Q: What does transition-state theory with Eckart tunneling on r2SCAN-D4//ωB97X-D3(BJ) give for the protolytic elimination of C2H6 from Ga(C2H5)2F + HF to form Ga(C2H5)F2 in the gas phase (remark: the same calculation in ωB97M-V missed its lab check on rates)?
A: The log10 of the rate constant in cm³ molecule⁻¹ s⁻¹ (100 °C, high-pressure limit) is -14.3, the log10 of the rate constant in cm³ molecule⁻¹ s⁻¹ (200 °C, high-pressure limit) is -14.1, the log10 of the rate constant in cm³ molecule⁻¹ s⁻¹ (300 °C, high-pressure limit) is -13.8 and the log10 of the rate constant in cm³ molecule⁻¹ s⁻¹ (400 °C, high-pressure limit) is -13.7.

Task: estimate the PBEsol on r2SCAN geometries result for vacancy-mediated niobium diffusion in Ti3SiC2 (P6_3/mmc) (on Si's site, paired with a vacancy of Si) (remark: the same calculation in r2SCAN missed its lab check; diffusion in real samples may be far faster).
Answer: activation energy of diffusion with equilibrium vacancies (against bulk Si) 3.50 eV

Task: estimate the r2SCAN result for an O atom (bonded to 1 In and 2 Ga; 2.84 Å from the defect) (the lower in shift of 2 such) at an O vacancy holding two H (charge 0; as two H on metals; the missing O was bonded to 1 In and 2 Ga; nearest metals Ga at 1.8 Å, In at 2.2 Å, Ga at 2.4 Å, Ga at 3.4 Å and Ga at 3.8 Å) in amorphous In-Ga-Zn oxide (In:Ga:Zn = 2:3:1) (remark: not checked against measurements; a learned potential made the glass; with the core hole its sign may differ).
Answer: initial-state O 1s binding-energy shift (relative to its element's mean in the defect-free film) -0.66 eV and initial-state O 1s binding-energy shift (relative to the same atom without the defect) 0.12 eV

Task: estimate the optB88-vdW//rev-vdW-DF2 result for CH3CHCH2(ads) on NiAl(100) with Al termination (remark: the same calculation in rev-vdW-DF2 missed its lab check on binding energies).
Answer: harmonic free energy of adsorption at 10 Pa (200 °C) -0.48 eV, harmonic free energy of adsorption at 10 Pa (300 °C) -0.21 eV and harmonic free energy of adsorption at 10 Pa (400 °C) 0.05 eV